Calculations on Ba2NiRuO6 [Fm-3m] with r2SCAN yield a magnetic moment per atom of 0.40 Bohr magnetons per atom.